First-principles data

Formula & Space group & System & Method & Result \\
\hline
Ba8Bi5Mg3O24 & Pm-3m, cubic & - & DFT (r2SCAN) & enthalpy of formation -2.18 eV atom⁻¹ \\
AcPdTl & P-62m & - & DFT (r2SCAN) & V/N 26.6 Å^3/atom \\
Be7H4Te5 & P3, trigonal & - & r2SCAN+rVV10 & enthalpy of formation -0.31 eV atom⁻¹ \\
(0 0 1) Cd2MnPd5 surface & C2/m, monoclinic & - & RPBE & DFT (RPBE) adsorption energy for H* -0.22 eV \\
Sc2Co3Ga & P63/mmc & (11-23) surface & DFT (r2SCAN) & surface formation energy 2.00 J m-2 \\
BaNbO3 & Cmcm, orthorhombic & - & r2SCAN+rVV10 & enthalpy of formation -3.15 eV atom⁻¹ \\
O11P2W2 & P2_1/c, monoclinic & - & r2SCAN+U & enthalpy of formation -2.28 eV atom⁻¹ \\
titanyl sulfate & Pnma, orthorhombic & - & DFT (r2SCAN) & energy gain on self-trapping of an excess electron 0.69 eV; self-trapped electron level depth 1.57 eV; E_CBM − E_level for an electron self-trapped on titanium 1.57 eV \\
Ag2Al6AsP3S4 & Pmc2_1, orthorhombic & - & hybrid DFT (HSE06) & hole Fermi surface complexity factor (HSE06) 1.8; HSE06 hole effective mass along the lightest direction 0.27 m_e; HSE06-calculated hole mass mh along the highest-mass direction 3.45 m_e; HSE06 minimum direct VB1–VB2 splitting near the VBM 0.06 eV; assured p-type complexity factor at the HSE06 level 1.8; assured HSE06 hole DOS effective mass 0.97 m_e \\
ordered Mg0.8Zn0.2S & P2_1, monoclinic & - & DFT (r2SCAN) & V/N 22.0 Å^3/atom \\
Lu2Ni2O7 & Fd-3m & - & hybrid DFT (HSE06) & computed electronic band gap 1.86 eV \\
KMo4O6 & P4/mbm, tetragonal & - & DFT (PBEsol) & enthalpy of formation -1.85 eV atom⁻¹ \\